BN in F-43m, temperature: 300, grain: 20 | Boltzmann equation in the hybrid HSE06 | mean lattice thermal conductivity at 300 K by the Boltzmann equation in HSE06 971.21 W/(m K) | lattice thermal conductivity in its worst direction at 300 K by the Boltzmann equation in HSE06 971.21 W/(m K) | ratio of the best direction's lattice thermal conductivity to the worst's at 300 K by the Boltzmann equation in HSE06 1.00 | mean width of the phonons, as a share of their frequency, at 300 K by the Boltzmann equation in HSE06 0.04 % | share of the lattice thermal conductivity that is tunnelling between modes at 300 K by the Boltzmann equation in HSE06 0.17 % | mean lattice thermal conductivity in HSE06 at 300 K in grains of 20 nm 69.1 W/(m K) [experiment: thermal conductivity = 7.4 W/(cm K) (zincblende)]
Mg₂TaVO₆ in R3, temperature: 300, grain: 50 | Boltzmann equation in the hybrid HSE06 (remark: without scattering by spins) | mean lattice thermal conductivity at 300 K by the Boltzmann equation in HSE06 4.05 W/(m K) | lattice thermal conductivity in its worst direction at 300 K by the Boltzmann equation in HSE06 3.80 W/(m K) | ratio of the best direction's lattice thermal conductivity to the worst's at 300 K by the Boltzmann equation in HSE06 1.10 | mean lattice thermal conductivity in HSE06 at 300 K in grains of 50 nm 2.5 W/(m K)
CaZr₂Ge₂O₆(BO₃)₂ in R-3, temperature: 300 | Boltzmann equation in the hybrid HSE06 | mean lattice thermal conductivity at 300 K by the Boltzmann equation in HSE06 7.87 W/(m K) | lattice thermal conductivity in HSE06 at 300 K in the worst direction 4.30 W/(m K) | ratio of the best direction's lattice thermal conductivity to the worst's at 300 K by the Boltzmann equation in HSE06 2.25 | mean width of the phonons, as a share of their frequency, at 300 K by the Boltzmann equation in HSE06 1.40 % | share of the lattice thermal conductivity that is tunnelling between modes at 300 K by the Boltzmann equation in HSE06 5.96 %
Al₉Sb₅Te₆ in Pmm2, temperature: 300 | Boltzmann equation in the hybrid HSE06 | mean lattice thermal conductivity at 300 K by the Boltzmann equation in HSE06 5.07 W/(m K) | lattice thermal conductivity in its worst direction at 300 K by the Boltzmann equation in HSE06 2.25 W/(m K) | ratio of the best direction's lattice thermal conductivity to the worst's at 300 K by the Boltzmann equation in HSE06 4.12 | mean width of the phonons, as a share of their frequency, at 300 K by the Boltzmann equation in HSE06 0.62 % | share of the lattice thermal conductivity that is tunnelling between modes at 300 K by the Boltzmann equation in HSE06 1.61 %
Ba₂YAlO₅ in P2₁/c, temperature: 300 | Boltzmann equation in the hybrid HSE06 | mean lattice thermal conductivity at 300 K by the Boltzmann equation in HSE06 1.88 W/(m K) | lattice thermal conductivity in its worst direction at 300 K by the Boltzmann equation in HSE06 1.65 W/(m K) | ratio of the best direction's lattice thermal conductivity to the worst's at 300 K by the Boltzmann equation in HSE06 1.34 | mean width of the phonons, as a share of their frequency, at 300 K by the Boltzmann equation in HSE06 3.75 % | share of the lattice thermal conductivity that is tunnelling between modes at 300 K by the Boltzmann equation in HSE06 25.11 %
PtGa₂O₅ in C2/m, temperature: 300 | Boltzmann equation in the hybrid HSE06 | mean lattice thermal conductivity at 300 K by the Boltzmann equation in HSE06 18.48 W/(m K) | lattice thermal conductivity in HSE06 at 300 K in the worst direction 6.41 W/(m K) | ratio of the lattice thermal conductivity in HSE06 at 300 K in the best direction to that in the worst 5.3 | mean width of the phonons, as a share of their frequency, in HSE06 at 300 K 1.1 % | share of the lattice thermal conductivity that is tunnelling between modes at 300 K by the Boltzmann equation in HSE06 1.53 %
Cu₂Ta₄O₁₁ in C2/c, temperature: 300 | Boltzmann equation in the hybrid HSE06 | mean lattice thermal conductivity at 300 K by the Boltzmann equation in HSE06 2.59 W/(m K) | mean width of the phonons, as a share of their frequency, at 300 K by the Boltzmann equation in HSE06 3.03 % | share of the lattice thermal conductivity that is tunnelling between modes at 300 K by the Boltzmann equation in HSE06 25.21 %
delafossite CuCoO2 in R-3m, temperature: 300, grain: 20 | Boltzmann equation in the hybrid HSE06 | mean lattice thermal conductivity at 300 K by the Boltzmann equation in HSE06 125.93 W/(m K) | lattice thermal conductivity in its worst direction at 300 K by the Boltzmann equation in HSE06 119.36 W/(m K) | ratio of the best direction's lattice thermal conductivity to the worst's at 300 K by the Boltzmann equation in HSE06 1.08 | mean width of the phonons, as a share of their frequency, at 300 K by the Boltzmann equation in HSE06 0.54 % | share of the lattice thermal conductivity that is tunnelling between modes at 300 K by the Boltzmann equation in HSE06 0.06 % | mean lattice thermal conductivity in HSE06 at 300 K in grains of 20 nm 19.8 W/(m K)
TlScTe2 in R-3m, temperature: 300 | Boltzmann equation in the hybrid HSE06 | mean lattice thermal conductivity at 300 K by the Boltzmann equation in HSE06 0.95 W/(m K) | lattice thermal conductivity in its worst direction at 300 K by the Boltzmann equation in HSE06 0.70 W/(m K) | ratio of the best direction's lattice thermal conductivity to the worst's at 300 K by the Boltzmann equation in HSE06 1.52 | mean width of the phonons, as a share of their frequency, at 300 K by the Boltzmann equation in HSE06 4.85 % | share of the lattice thermal conductivity that is tunnelling between modes at 300 K by the Boltzmann equation in HSE06 8.30 %